Calculated properties

rhombohedral graphite (C) (biaxially strained by +2% in the (0001) plane, cell otherwise fixed) was studied in rev-vdW-DF2, where its lowest zone-center optical phonon frequency (negative if imaginary) equals 851.1 cm^-1. rhombohedral Sb2SSeTe in R3m, No. 160 (+1.5% equibiaxial strain in (0001)) was studied in rVV10, where its E_strain equals 3.163 meV/atom and its average in-plane normal stress (+ tensile, − compressive) equals 1.155 GPa. Within DFT-PBE, hexagonal ordered Si0.5Ge0.5 in P6_3/mmc, No. 194 (remark: doubtful) is found to have a near-Fermi-level density of states (DOS, window half-width ≈ 0.2 eV) of 0.348 states/eV per atom. trigonal TaSiC2 in P3m1, No. 156 (uniaxial strain ∥ [11-20]: -4.5%, transverse dimensions constant) was studied in DFT-PBEsol, where its calculated bandgap energy equals 0.00 eV. rhombohedral YSc4N5 in R-3m, No. 166 was studied in SevenNet-0 (machine-learned potential), where its volume per atom equals 12.2 Å³ per atom. orthorhombic ordered W0.5Mo0.5 in Cmmm, No. 65 was studied in CHGNet 0.3.0 (machine-learned potential), where its energy relative to the Cmm2 phase equals -0.090 meV/atom. orthorhombic ordered Mg0.5Zn0.5Si2O5 in Amm2, No. 38 was studied in DFT-PBE, where its hole effective mass mh* harmonically averaged over directions equals 3.340 m_0, its isotropic shear modulus μ (Hill approximation) equals 81.05 GPa, its VRH Young's modulus equals 210.2 GPa, its Poisson's ratio νH in the Hill approximation equals 0.296 and its longitudinal wave velocity of the polycrystalline aggregate equals 8.566 km s⁻¹. cubic RbCdF3 in Pm-3m (+1.5% shear strain between [001] and [110]) was studied in DFT-PBE, where its mean clamped-ion dielectric constant equals 2.427 and its static refractive index n(0) averaged over directions equals 1.558. AlB2Sb3 in Fmm2 was studied in DFT (LDA), where its volume per atom equals 23.9 Å³ per atom. rhombohedral Fe3GaO6 in R3, No. 146 (-0.5% equibiaxial strain in (0001)) was studied in mBJ, where its magnetization M equals 0.50 Bohr magnetons per atom. monoclinic ordered GeS0.5Te0.5 in Pm, No. 6 (+1% equibiaxial strain in (001)) was studied in DFT-PBE, where its volume per atom equals 26.6 Å³ per atom. Within DFT (LDA), orthorhombic SbB3N4 in Amm2, No. 38 is found to have a near-Fermi-level density of states (DOS, window half-width ≈ 0.4 eV) of 0.231 states/eV per atom. Within DFT-PBE, Mn6IrPtN2 in P4/mmm (remark: doubtful) is found to have a mass per unit volume of 10.43 g/cm³, a mean nearest-neighbor separation of 2.102 Å, a unit-cell edge length a of 3.907 Å, a cell parameter along the c axis of 7.770 Å and an average distance from the Ir site to its 12 nearest neighbors of 2.699 Å. Within DFT-PBE, tetragonal Fe3Pt2Ni3 in P4mm, No. 99 is found to have a magnetization M of 1.37 Bohr magnetons per atom. chalcopyrite LiGaTe2 in I-42d was studied in GW (G0W0@PBE), where its calculated Eg^dir equals 2.723 eV. Measurements on it find a band gap of 2.41 eV (chalcopyrite, single crystal, 298 K). ZnSe was studied in SevenNet-0+D3(BJ) (machine-learned potential), where its bulk elastic modulus equals 65 GPa. In the lab, it shows a bulk modulus of 62 GPa (zincblende, ultrasonic).